PtRh<sub>2</sub>Cd [Cmmm, orthorhombic], on the lattice of PtRh2Zn by PET-MAD-S 1.6 (machine-learned potential) → lowest Γ-point phonon frequency excluding acoustic modes (imaginary reported as negative) 92.05 cm-1
In4AsSb3 [Amm2] by DFT (PBEsol) (remark: metallic, and in good metals electrons carry most of the heat; the lattice part leaves out scattering by electrons, so may be too high) → lowest Γ-point phonon frequency excluding acoustic modes (imaginary reported as negative) 28.90 cm-1, average κ<sub>L</sub> at room temperature 8.968 W/mK, Tr(κ<sub>L</sub>)/3 at room temperature with zero isotopic mass variance 8.996 W/mK
NbOCl<sub>2</sub>Br [C2/m, monoclinic], at 8 GPa by r2SCAN+D3(BJ) → lowest Γ-point phonon frequency excluding acoustic modes (imaginary reported as negative) 22.23 cm-1
SrGa4 [I4/mmm] by DFT (PBEsol) → lowest Γ-point phonon frequency excluding acoustic modes (imaginary reported as negative) 44.27 cm-1
Ti<sub>3</sub>Pt<sub>4</sub> [I4/mmm, tetragonal], -0.8% uniaxial strain along [100] by DFT (PBEsol) → lowest Γ-point phonon frequency excluding acoustic modes (imaginary reported as negative) 64.82 cm-1
Pt<sub>8</sub>Sn [I4/mmm, tetragonal] by r2SCAN meta-GGA → lowest Γ-point phonon frequency excluding acoustic modes (imaginary reported as negative) 80.47 cm-1
InGaS<sub>3</sub> [Cmc2<sub>1</sub>, orthorhombic], +1.5% biaxial strain in the (010) plane by r2SCAN+D3(BJ) (remark: doubtful) → lowest Γ-point phonon frequency excluding acoustic modes (imaginary reported as negative) 43.76 cm-1
Cd<sub>5</sub>HgSe<sub>6</sub> [P31m, trigonal] by r2SCAN meta-GGA → lowest Γ-point phonon frequency excluding acoustic modes (imaginary reported as negative) 29.05 cm-1, average κ<sub>L</sub> at room temperature 2.107 W/mK, κ<sub>ph</sub> ∥ c at room temperature 2.375 W/mK
MgCdSn<sub>2</sub>P<sub>2</sub>As<sub>2</sub> [P1, triclinic] by DFT (PBEsol) → lowest Γ-point phonon frequency excluding acoustic modes (imaginary reported as negative) 55.01 cm-1
Mo<sub>2</sub>SSe<sub>2</sub>Te [Pm, monoclinic] by SevenNet-l3i5+D3(BJ) (machine-learned potential) → lowest Γ-point phonon frequency excluding acoustic modes (imaginary reported as negative) 82.55 cm-1
Tl2CdZnF6 [P4/mmm], at 6 GPa by DFT (PBEsol) → lowest Γ-point phonon frequency excluding acoustic modes (imaginary reported as negative) -57.63 cm-1, mean electronic dielectric constant ε<sub>∞</sub> 3.515, static refractive index n(0) averaged over directions 1.875, birefringence (n<sub>e</sub> − n<sub>o</sub>) 0.004
Sc<sub>2</sub>PBi [P6<sub>3</sub>/mmc, hexagonal] by r2SCAN meta-GGA → lowest Γ-point phonon frequency excluding acoustic modes (imaginary reported as negative) 58.58 cm-1
KNbCl<sub>6</sub> [R-3, rhombohedral], at 8 GPa by r2SCAN meta-GGA → lowest Γ-point phonon frequency excluding acoustic modes (imaginary reported as negative) 104.5 cm-1, mean electronic dielectric constant ε<sub>∞</sub> 4.638, static refractive index n(0) averaged over directions 2.154, birefringence (n<sub>e</sub> − n<sub>o</sub>) 0.003
GeSi<sub>7</sub>C<sub>2</sub> [R3m, rhombohedral] by PET-MAD-S 1.6 (machine-learned potential) → lowest Γ-point phonon frequency excluding acoustic modes (imaginary reported as negative) 82.71 cm-1
Sc2CuO4 [P4/ncc] by SevenNet-0 (machine-learned potential) (remark: not the ground state) → lowest Γ-point phonon frequency excluding acoustic modes (imaginary reported as negative) 123.8 cm-1
CuGaAl [F-43m, cubic] by vdW-DF3-opt2 → lowest Γ-point phonon frequency excluding acoustic modes (imaginary reported as negative) 185.4 cm-1
LaCo<sub>2</sub>B<sub>2</sub> [I4/mmm, tetragonal], -3% biaxial strain in the (001) plane by HSE06 hybrid DFT → lowest Γ-point phonon frequency excluding acoustic modes (imaginary reported as negative) 125.2 cm-1
TiIr<sub>7</sub> [Fm-3m, cubic], +2% biaxial strain in the (001) plane, other dimensions held by HSE06 hybrid DFT → lowest Γ-point phonon frequency excluding acoustic modes (imaginary reported as negative) 98.25 cm-1
TaPt2 [Immm], +1.2% shear strain between [100] and [010] by HSE06 hybrid DFT → lowest Γ-point phonon frequency excluding acoustic modes (imaginary reported as negative) 109.8 cm-1
Pb<sub>4</sub>HgS<sub>3</sub>Se<sub>2</sub> [R3m, rhombohedral] by DFT (PBEsol) → lowest Γ-point phonon frequency excluding acoustic modes (imaginary reported as negative) 30.68 cm-1
Na<sub>3</sub>CrH<sub>6</sub> [R-3, rhombohedral] by HSE06 hybrid DFT → lowest Γ-point phonon frequency excluding acoustic modes (imaginary reported as negative) 85.01 cm-1
ZrNi<sub>5</sub> [Cmmm, orthorhombic], +0.8% uniaxial strain along [010] by DFT (PBEsol) → lowest Γ-point phonon frequency excluding acoustic modes (imaginary reported as negative) 138.8 cm-1
Ga<sub>2</sub>SiS [I-42d, tetragonal] by r2SCAN meta-GGA → lowest Γ-point phonon frequency excluding acoustic modes (imaginary reported as negative) 85.18 cm-1, mean electronic dielectric constant ε<sub>∞</sub> 10.21, static refractive index n(0) averaged over directions 3.196
NiCu<sub>3</sub> [Pmmm, orthorhombic] by MACE-MPA-0 (machine-learned potential) → lowest Γ-point phonon frequency excluding acoustic modes (imaginary reported as negative) 117.2 cm-1
ZrSi<sub>2</sub>C<sub>3</sub> [Imm2, orthorhombic] by DFT (PBEsol) → lowest Γ-point phonon frequency excluding acoustic modes (imaginary reported as negative) 167.2 cm-1, average κ<sub>L</sub> at room temperature 32.66 W/mK, Tr(κ<sub>L</sub>)/3 at room temperature with zero isotopic mass variance 34.87 W/mK
MoRhCu<sub>2</sub> [P4/mmm, tetragonal] by HISS (remark: doubtful: it relaxed to a cell whose proportions differ from the given one's by over 8%) → lowest Γ-point phonon frequency excluding acoustic modes (imaginary reported as negative) 115.0 cm-1
MoNiCu<sub>2</sub> [P4mm, tetragonal] by MACE-MPA-0 (machine-learned potential) → lowest Γ-point phonon frequency excluding acoustic modes (imaginary reported as negative) 111.5 cm-1
Ac<sub>2</sub>O<sub>3</sub> [P-3m1, trigonal], at 8 GPa by DFT (PBEsol) → lowest Γ-point phonon frequency excluding acoustic modes (imaginary reported as negative) 89.09 cm-1
Si<sub>5</sub>C<sub>3</sub> [R3m, rhombohedral], -1% uniaxial strain along [0001] by Tersoff (force field) → lowest Γ-point phonon frequency excluding acoustic modes (imaginary reported as negative) 132.1 cm-1
V<sub>2</sub>Co<sub>3</sub> [I4/mmm, tetragonal], at 8 GPa by DFT (PBEsol) → lowest Γ-point phonon frequency excluding acoustic modes (imaginary reported as negative) 107.0 cm-1
TiRhCu<sub>2</sub> [P4/mmm, tetragonal] by HISS → lowest Γ-point phonon frequency excluding acoustic modes (imaginary reported as negative) 160.0 cm-1
Cs<sub>4</sub>Na<sub>4</sub>PoTe<sub>3</sub> [I4mm, tetragonal] by PET-MAD-S 1.6 (machine-learned potential) → lowest Γ-point phonon frequency excluding acoustic modes (imaginary reported as negative) 35.15 cm-1